TiPtAl₂ in P3m1, no. 156
functional: r²SCAN
ΔHf: -0.45 eV/atom

TaNbP2 in P4/mmm
functional: r²SCAN
ΔHf: -0.60 eV/atom